Simulation summary

HSE06 gives an ultrathin sheet of RhPoBr a lattice constant a of 3.803 Å, a b-axis lattice constant of 6.828 Å and a thickness between the outermost atoms of 2.888 Å.
r²SCAN gives In substituting for Zn in Rh3Zn (I4/mmm) (1 in 8) a lattice constant a of 3.812 Å, a length of lattice vector c of 7.585 Å, a mean distance between the dopant and its 12 nearest neighbours of 2.737 Å and a relative variation of the volume per atom of 1.407 %.
PBEsol gives Ga substituting for Al (4-fold site) in In4Al2N5As (Cm) (1 in 6) a D(E) averaged from about 0.4 eV below to about 0.4 eV above EF of 0.076 states/eV per atom.
LDA predicts that CuSnBiTe3 (P21/m) (remark: doubtful: it includes the strain energy of another functional's geometry) has an E_form of -0.10 eV per atom.
SOGGA gives a neutral missing La atom (next to 8 Si and 4 Zn) in LaZnSi (lanthanum zinc silicide) (I-4m2, tetragonal) (calculated in a cell of 30 atoms) a D(E) averaged from about 0.4 eV below to about 0.4 eV above EF of 0.566 states/eV per atom.
PBEsol gives LaMnFeSi2 (lanthanum manganese iron silicide) (I-4m2, tetragonal) a magnetization M of 0.51 μB/atom.
PET-OMat-S (machine-learned potential) predicts that the (100) surface of W2NiP3 (C2/m) (6.1 Å film) has a surface energy per unit area of 2.12 J m⁻².
HSE06 predicts that KAuI4 (potassium gold iodide) (P2_1/c, monoclinic) has an E_form of -0.71 eV per atom.
PBEsol gives the (110) surface of CoCrO4 (Cmcm) (13.4 Å film) a magnetization M of 0.20 μB/atom.
r²SCAN+D3(BJ)-ATM gives a neutral native Y interstitial in intermetallic YNbSn (P4/nmm, tetragonal) (calculated in a cell of 24 atoms) a D(E) averaged from about 0.4 eV below to about 0.4 eV above EF of 0.633 states/eV per atom.
r²SCAN+D4 predicts that a neutral missing N atom (next to 1 Al and 3 Ga) in Ga2AlN2P (P6_3mc, hexagonal) (calculated in a cell of 36 atoms) has a D(E) averaged from about 0.4 eV below to about 0.4 eV above EF of 0.116 states/eV per atom.
r²SCAN+D3(BJ) predicts that Ti2WRu (P4/mmm) has a D(E) averaged from about 0.4 eV below to about 0.4 eV above EF of 0.772 states/eV per atom.
r²SCAN+D4 predicts that a neutral missing N atom (site 4 of 4) in ordered Ga0.25Al0.75N (Cc, monoclinic) (32-atom cell, chemical potentials of the pure elements) has a defect formation energy of 5.68 eV.
HSE06 predicts that the (11-20) face of ordered In0.25Al0.75As (P3m1, trigonal) (d_slab = 8.2 Å) has an average nearest-neighbor distance ⟨dNN⟩ of 2.449 Å, a film thickness (nucleus to nucleus) of 7.007 Å and a closest atom–atom distance of 2.398 Å.
r²SCAN+D3(BJ) gives a neutral missing Au atom in Ba2AuO2Cl (R-3m, rhombohedral) (42-atom cell, chemical potentials of the pure elements) a defect formation energy of 2.13 eV.
r²SCAN gives a W atom occupying a Hf lattice site in CrHfCN (P4/mmm, tetragonal) (site fraction 1/8) a D(E) averaged from about 0.4 eV below to about 0.4 eV above EF of 0.234 states/eV per atom, a total spin moment per cell of 0.000 μ_B and a maximum local spin moment of 2.607 μ_B.
HSEsol+SOC gives a (10-10)-cut slab of intermetallic AuGa (≈10 Å thick, Ga → In substitution at the outermost Ga sites) a vacuum work function of 4.15 eV.
optPBE-vdW gives a neutral missing Hf atom (site 2 of 2) in Hf2CSn (R3m, rhombohedral) (calculated in a cell of 28 atoms) a D(E) averaged from about 0.4 eV below to about 0.4 eV above EF of 0.344 states/eV per atom.
r²SCAN+rVV10 predicts that the (0 0 1) face of intermetallic TaIr (I4_1/amd, tetragonal) (d_slab = 10.4 Å) has a D(E) averaged from about 0.2 eV below to about 0.2 eV above EF of 0.732 states/eV per atom.
AM05 gives a K atom occupying a Cs lattice site in CsCaN3O6 (R3, rhombohedral) (site fraction 1/4) a calculated maximum bandgap in the neighbourhood of the Fermi energy of 2.706 eV and a calculated energy gap between occupied and unoccupied states of 2.706 eV.
r²SCAN50 gives Mg4CdBeS3Te3 (Cm, monoclinic) a median optical transition energy E_med of 8.950 eV.
r²SCAN+SOC predicts that a S atom occupying a N lattice site (site 3 of 3) in Mg2GaPN4 (Pmn2_1, orthorhombic) (site fraction 1/16) (remark: doubtful: it includes the strain energy of another functional's geometry) has a substitution energy of 2.59 eV.
PBEsol predicts that the (0 1 0) face of LiPrO2 (lithium praseodymium oxide) (P2_1/c, monoclinic) (d_slab = 6.0 Å) has a calculated electronic band gap of 0.00 eV.
HSE06 predicts that YAlN2 (yttrium aluminum nitride) (P-4m2, tetragonal) has a calculated maximum bandgap in the neighbourhood of the Fermi energy of 1.962 eV and a calculated energy gap between occupied and unoccupied states of 1.962 eV.
PBEsol gives CuFeCoSnGe (Pmma) an avg. distance from Sn to its 6 NNs of 2.586 Å.
r²SCAN-L predicts that V5Se4 (vanadium selenide) (I4/m, tetragonal) has a D(E) averaged from about 0.4 eV below to about 0.4 eV above EF of 0.703 states/eV per atom.
PBEsol gives neutral antisite Sn on the Mg sublattice (8-fold site) in intermetallic Mg6CoSn2 (P-62m, hexagonal) (calculated in a cell of 27 atoms) a D(E) averaged from about 0.4 eV below to about 0.4 eV above EF of 0.449 states/eV per atom, a spin polarisation in the vicinity of the Fermi level of -2.28 %, a total spin moment per cell of 0.430 μ_B and a maximum local spin moment of 0.240 μ_B.
HSE06 gives the (1 0 0) face of intermetallic Cu2ZnAl2 (Pmmn, orthorhombic) (d_slab = 6.1 Å) (remark: doubtful) a vacuum work function of 4.42 eV.
HISS gives Mn6Co5Ni (Immm) a calculated electronic band gap of 0.00 eV.
PET-MAD-S 1.6 (machine-learned potential) gives an ultrathin sheet of ordered ZrSe0.75Te1.25 (Pm, monoclinic) (1 ML) (remark: doubtful: it includes the strain energy of another functional's geometry) an E_form of -1.24 eV per atom.
HISS gives the (0 1 0) face of Ti2VSi3 (titanium vanadium silicide) (Amm2, orthorhombic) (d_slab = 7.5 Å) a vacuum work function of 4.43 eV.
r²SCAN predicts that an Al atom occupying a Ge lattice site (4-fold site) in Ca2Ir4CuGe3 (calcium iridium copper germanide) (C222, orthorhombic) (site fraction 1/9) has a substitution energy of -0.36 eV.